{"formula": "amorphous indium gallium zinc oxide with an atomic ratio of In:Ga:Zn = 2:1:2", "case": "O atom (of a hydroxyl; neighbours Zn at 2.11 Å (which has 4 O), In at 2.28 Å (5 O), In at 2.48 Å (5 O); H at 0.982 Å; 0.98 Å from the defect) at interstitial H (charge +1; as a hydroxyl; nearest metals In at 2.5 Å, Zn at 2.7 Å, In at 2.8 Å, Ga at 2.9 Å and In at 3.1 Å)", "xc": "DFT (r2SCAN)", "remark": "such values missed their lab check; a learned potential made the glass", "¹⁷O C_Q [MHz]": -4.76, "electric field gradient asymmetry parameter": 0.52}
{"formula": "aqueous half-reaction [Cu(C2H7NO)(H2O)4]²⁺ + e⁻ ⇌ [Cu(C2H7NO)(H2O)2]⁺ + 2 H2O", "case": "ligand, in any protonation state: ethanolamine", "xc": "LC-ωPBE-D3(BJ)/SMD//B3LYP-D4 with no outer waters and a literature proton hydration energy", "remark": "the same calculation in ωB97M-V/SMD missed its lab check; the method's mean absolute error on like measurements is 0.44 V", "standard electrode potential relative to the standard hydrogen electrode (SHE) [V]": 0.55}
{"formula": "Si dangling bond (backed by three C) with added F near the interface of nitrided SiO2 on the polar faces of 4H-SiC", "case": "0.7 Å into the 4H-SiC from interface 1, the Si face, (0001), of 4H-SiC against nitrided SiO2", "xc": "DFT (r2SCAN)", "remark": "one site in one model; shallow levels aren't counted; a lower structure may be missing", "stable charge state across the 4H-SiC band gap [e]": 0.00}
{"formula": "orthorhombic Sr3Al2Si2", "sg": "Immm", "case": "r2SCAN structure, axes a < b < c", "xc": "HSE06 + Boltzmann transport with a constant relaxation time", "remark": "the same calculation in r2SCAN missed its lab check on Hall coefficients for a constant mean free path; a component's sign depends on the scattering that is assumed; so anisotropic that a polycrystal's value can lie far from the mean", "ordinary Hall effect (OHE) coefficient in a weak a-axis magnetic field at 295 K (negative for electrons) [×10⁻¹⁰ m³/C]": 6.88, "ordinary Hall effect (OHE) coefficient in a weak b-axis magnetic field at 295 K (negative for electrons) [×10⁻¹⁰ m³/C]": 0.758, "ordinary weak-field Hall coefficient at 295 K with the field along the c axis (negative for electron-like carriers) [×10⁻¹⁰ m³/C]": 4.98, "low-field ordinary Hall constant at 295 K, averaged over field directions (positive if hole-like) [×10⁻¹⁰ m³/C]": 4.20}
{"formula": "InGaZnO4 (amorphous, quench rate = 270 K/ps)", "case": "O atom (bonded to 2 In and 1 Ga; 2.72 Å from the defect) at an O vacancy holding one H (charge +1; as H on metal; the missing O was bonded to 1 In and 3 Zn; nearest metals Zn at 1.9 Å, Zn at 2.3 Å, In at 2.6 Å, Zn at 2.9 Å and Ga at 3.2 Å)", "xc": "HSE06 on r²SCAN geometries", "remark": "such values missed their lab check; a learned potential made the glass; includes a lasting rearrangement of the glass", "¹⁷O C_Q [MHz]": 5.61}
{"formula": "cubic Cu", "sg": "Fm-3m", "case": "in shear on (001) along [110], other stresses relaxed", "xc": "DFT (r2SCAN)", "shear modulus G at small strain [GPa]": 92}
{"formula": "gaseous SiOF", "case": "name: fluorooxosilicon", "xc": "ωB97X-D3(BJ)", "ω_harm (mode 1 of 3, numbered by increasing wavenumber) [cm⁻¹]": 306, "ω_harm (mode 2 of 3, numbered by increasing wavenumber) [cm⁻¹]": 851, "ω_harm (mode 3 of 3, numbered by increasing wavenumber) [cm⁻¹]": 1222}
{"formula": "the gas-phase reaction MoH2Cp2 + Si(NH2)4 → MoH(NH2)Cp2 + SiH(NH2)3", "case": "second reactant: a molecular model of an amino group; surface modeled: silicon nitride", "xc": "r²SCAN-D4//ωB97X-D3(BJ)", "remark": "not checked against measurements", "activation enthalpy at 298 K relative to the separated reactants on the singlet surface [kJ mol⁻¹]": 206.9}
{"formula": "a-In-Ga-O (cation ratio In:Ga = 1:1)", "case": "O atom (bonded to 2 In and 1 Ga at 1.85 to 2.19 Å), defect-free, quenched sample 2", "xc": "LAK on r²SCAN geometries", "remark": "such values missed their lab check; a learned potential made the glass", "¹⁷O C_Q [MHz]": -4.89}
{"formula": "dissociative (e,2e) reaction of gas-phase SiCl2(NH2) leading to neutral SiCl(NH2) and the Cl⁺ ion", "xc": "PBE0-D3(BJ)//ωB97X-D3(BJ)", "remark": "not checked against measurements", "thermodynamic energy threshold E_thr at 0 K [eV]": 15.84}
{"formula": "isolated system of one neutral helium atom and one neutral tin atom", "case": "lowest electronic state found, relative to the separate atoms", "xc": "scalar-relativistic CCSD(T)", "remark": "not checked against measurements", "E_int at R = 0.35 Å [eV]": 604.3, "E_int at R = 0.4 Å [eV]": 427.4, "E_int at R = 0.45 Å [eV]": 310.9, "E_int at R = 0.5 Å [eV]": 232.3, "E_int at R = 0.6 Å [eV]": 138.8, "E_int at R = 0.7 Å [eV]": 87.44}
{"formula": "bare Mo(110) surface", "case": "C atom (in C2H6Si; bonded to 3 H and Si, and to Mo of the surface) of the adsorbed product of the step SiMe3* → SiMe2* + Me* (earlier: SiMe3(NMe2) dissociates at its bond to NMe2), coverage 0.89 per nm²", "xc": "RPBE ΔSCF on r²SCAN+rVV10 geometries", "remark": "not checked against measurements; the product may have lower forms", "C 1s core-electron binding energy shift (ΔCEBE) from C with 3 H and one Si as bonded neighbours in an isolated DMATMS molecule, adsorbate-free work function added [eV]": -1.25}
{"formula": "amorphous Si3N4 with 4.3 NH2 and 4.3 NH per nm²", "case": "reaction [C6H4N3]* + HfCl4 → Cl* + [C6H4N3]HfCl3 at a full inhibitor layer of benzotriazole (bound by benzotriazole + NH2* → C6H4N3* + NH3; 3.4 per nm²), less one molecule per cell,, 1.16 nm² cell, gas at 10 Pa", "xc": "transition-state theory on rev-vdW-DF2//r²SCAN+rVV10", "remark": "not checked against measurements; an unconfirmed saddle; its edge-sharing tetrahedra may be unusually reactive; one patch of a glass that a learned potential made; the slab has a lower form; with estimated vibrations", "log10 of net reaction events per site per second at 150 °C, disregarding competing reactions": 2.1, "log10 of net reaction events per site per second at 250 °C, disregarding competing reactions": 1.5, "log10 of net reaction events per site per second at 350 °C, disregarding competing reactions": 1.0}
{"formula": "wz-GaN:Ca,Ta with 25% Ca and 12.5% Ta as percentages of all cation sites", "case": "stress-free, one quasi-random Ga30Ca12Ta6N48 cell, uniform polarization reversal through the layered hexagonal structure", "xc": "DFT (PBEsol)", "remark": "the same calculation in r2SCAN+rVV10 missed its lab check; real films switch at far lower fields", "intrinsic coercive field from max. dE/dP along the path, forward switching [MV/cm]": 19.6, "intrinsic coercive field for backward switching, from the steepest slope of the energy path [MV/cm]": 19.8}
{"formula": "amorphous indium gallium zinc oxide with an atomic ratio of In:Ga:Zn = 2:1:1", "case": "In atom (neighbours O at 2.11, 2.17, 2.17, 2.18 and 2.21 Å; nearest metal Ga at 3.11 Å; 2.64 Å from the defect) at an O vacancy holding one H (charge 0; as H on metal; the missing O was bonded to 3 In and 1 Zn; nearest metals Ga at 1.7 Å, In at 1.8 Å, In at 2.3 Å, Zn at 2.9 Å and In at 3.6 Å)", "xc": "LAK on r²SCAN geometries", "remark": "a learned potential made the glass; this form is never the stable one in HSE06", "s-like net spin within the atom's PAW radius [electrons]": 0.004, "p component of the local spin magnetization in the PAW sphere [electrons]": 0.003, "d-orbital spin population in the atom's PAW sphere [electrons]": 0.001}
{"formula": "reaction Ni(CH2CHCH2)(Cp)* + H* → Ni(Cp)* + CH3CHCH2* on Si-terminated NiSi2(111)", "xc": "harmonic transition-state theory on RPBE//rev-vdW-DF2", "remark": "only an estimate, as no saddle converged", "log₁₀(k1/s⁻¹), forward step, per site with θ = 1 for each adsorbed reactant, T = 200 °C": -0.6, "log₁₀(k1/s⁻¹), forward step, per site with θ = 1 for each adsorbed reactant, T = 300 °C": 1.9, "log₁₀(k1/s⁻¹), forward step, per site with θ = 1 for each adsorbed reactant, T = 400 °C": 3.7, "log10 of the reverse rate constant in s⁻¹ at 300 °C, per site at unit coverages": -8.5}
{"formula": "tetragonal P42/nmc ZrO2 with Ge substituting 6.25% of the cations", "case": "clamped to the polar phase's (001) plane at -3% biaxial strain, in its own lowest orientation, one quasi-random Zr30Ge2O64 cell", "xc": "DFT (PBEsol)", "remark": "the same calculation in r2SCAN+rVV10 missed its lab check", "ΔE vs. polar Pca21 film [meV per formula unit]": -44.0}
{"formula": "reaction CCHCHC* → CHCHC* + C* on Si-terminated C54-TiSi2(111)", "xc": "harmonic transition-state theory on RPBE//rev-vdW-DF2", "remark": "the surface itself rearranges; a much lower path may exist", "log10(kf/s⁻¹) at 200 °C": -0.1, "log10(kf/s⁻¹) at 300 °C": 2.3, "log10(kf/s⁻¹) at 400 °C": 3.9, "log10 of the reverse rate constant in s⁻¹ at 300 °C, per site at unit coverages": 1.9}
{"formula": "wurtzite AlN with Sc on 50% of the cation sites", "case": "(0001) film at +1% biaxial strain, one quasi-random Al24Sc24N48 cell", "xc": "r²SCAN+rVV10", "density [g/cm³]": 3.485, "effective polar phonon frequency (⊥ c) [cm⁻¹]": 586, "effective polar-mode frequency along the c-axis [cm⁻¹]": 365}
{"formula": "Ag_4 supported on single-layer h-BN", "case": "unreacted with the surface", "xc": "r²SCAN+rVV10", "remark": "this method missed its lab check", "energy of the heaped or upright form less the flat-lying form [eV]": -0.11}
{"formula": "P at the Ir/TaN coincidence phase boundary, (111) plane of Ir against the Ta-terminated (0001) plane of WC-type TaN", "case": "substituting on the most compressed Ir site, one solute atom per 1.02 nm², matched at 16:13 surface cells, rotated by 13.9°, TaN strained by 2.7% and 2.7%", "xc": "DFT (r2SCAN)", "remark": "not checked against measurements; an idealized interface, with no sites tried inside the TaN", "segregation energy ΔE_seg from a bulk Ir substitutional site (negative if bound) [eV]": -0.40}
{"formula": "the reaction CCCCC* → CCCC* + C* on Al-terminated RuAl(100)", "xc": "r²SCAN+rVV10//rev-vdW-DF2", "remark": "the same calculation in rev-vdW-DF2 missed its lab check; a much lower path may exist", "energy barrier for the surface reaction from the adsorbed initial state [eV]": 2.03}
{"formula": "the reaction CH3C(CH)OH* → CH3C(CH)O* + H* on Ru(10-15)", "xc": "RPBE//rev-vdW-DF2", "remark": "not checked against measurements", "energy change of the surface reaction, each species adsorbed on its own [eV]": -0.46}
{"formula": "host Hf-O bond close to the interface of an amorphous HfO2 film on amorphous InGa3Zn2O8", "case": "3.0 Å into the amorphous HfO2 from interface 1, total charge 0, reaction: Hf-O + H2 → Hf-H + H-O", "xc": "HISS", "remark": "one path at one site in one model; the reactants have a lower arrangement; not checked against measurements", "barrier for the forward reaction [eV]": 0.44}
{"formula": "reaction of the HF2⁻ anion with SiH3–SnH3 (model compound for SiGeSn) that cleaves the Si–Sn linkage in water", "case": "3 further explicit waters, etchant at 1 mol/L, associative path", "xc": "ωB97M-V/SMD//B3LYP-D4", "remark": "this method missed its lab check", "ΔE_elec of the reactant complex vs. separated reactants [kJ mol⁻¹]": -17.0, "ΔE‡_el (separated reactants → TS1, Si-F bond formation) [kJ mol⁻¹]": 8.8, "ΔEel (separated reactants → INT1 adduct) [kJ mol⁻¹]": -10.0, "ΔE_elec of INT2 (bond broken, new group on the center) vs. separated reactants [kJ mol⁻¹]": -18.5, "electronic energy of the third transition state relative to the separated reactants (Si-F forms and H transfer) [kJ/mol]": -13.1, "electronic energy of the third intermediate relative to the separated reactants (with the bond broken and a new group on the center) [kJ/mol]": -27.2}
{"formula": "the aqueous reaction H3PO4 + Si(OH)3(OB(OH)2) → Si(OH)3(OP(O)(OH)2) + B(OH)3", "case": "undissociated molecules at 1 mol/L in pure water, no explicit solvent", "xc": "ωB97M-V/C-PCM//B3LYP-D4", "remark": "checked against only a few measurements", "ΔG_rxn at 25 °C [kJ mol⁻¹]": -3.9}
{"formula": "the gas-phase dissociative ionization e⁻ + InMe(OEt) → InMe⁺ + OEt + 2 e⁻", "xc": "r²SCAN-D4//ωB97X-D3(BJ)", "remark": "not checked against measurements; a structure keeps a stray imaginary mode", "thermodynamic energy threshold E_thr at 0 K [eV]": 9.13}
{"formula": "TiC", "sg": "Fm-3m", "case": "randomly placed Ti vacancies, 12.0 per 100 lattice sites, or 24% of the Ti sites, atoms at rest, averaged over directions", "xc": "r²SCAN + Kubo-Greenwood on PBEsol geometries", "remark": "not checked against measurements; many defects may have changed form on relaxing; some light atoms bonded to each other; not fully relaxed", "residual electrical resistivity [uOhm cm]": 283, "concentration-normalised residual resistivity of the defects [μΩ cm per % of sites]": 24}
{"formula": "isolated ruthenium adatom on an unsupported 2H-MoS2 monolayer", "xc": "hybrid DFT (HSE06)", "most positive thermodynamically stable charge [e]": 1, "q_min (stable charge states) [e]": -1}
{"formula": "gaseous Ir(Me-amd)(C2H4)⁻", "case": "doublet, anion of: (N,N'-dimethylacetamidinato)(ethylene)iridium", "xc": "ωB97X-D3(BJ)", "zero-point energy [eV]": 4.969}
{"formula": "the gas-phase reaction Ga(CF3)Cl2 → Ga(CF3)Cl + Cl", "xc": "a collision-limit estimate on PBE0-D3(BJ)", "remark": "not checked against measurements", "upper bound on log10(k∞/s⁻¹) at 200 °C": -27.9, "upper bound on log10(k∞/s⁻¹) at 300 °C": -20.1, "upper bound on log10(k∞/s⁻¹) at 400 °C": -14.6}
{"formula": "orthorhombic MgOs3B4", "sg": "Cmcm", "case": "r2SCAN structure, axes a < c < b", "xc": "r²SCAN + SOC + Boltzmann transport with a constant relaxation time", "remark": "the same calculation in r2SCAN missed its lab check on Hall coefficients for a constant mean free path; so anisotropic that a polycrystal's value can lie far from the mean", "ordinary Hall effect (OHE) coefficient in a weak a-axis magnetic field at 295 K (negative for electrons) [×10⁻¹⁰ m³/C]": -5.32, "ordinary Hall effect (OHE) coefficient in a weak b-axis magnetic field at 295 K (negative for electrons) [×10⁻¹⁰ m³/C]": 1.83, "ordinary weak-field Hall coefficient at 295 K with the field along the c axis (negative for electron-like carriers) [×10⁻¹⁰ m³/C]": -4.22, "low-field ordinary Hall constant at 295 K, averaged over field directions (positive if hole-like) [×10⁻¹⁰ m³/C]": -2.57}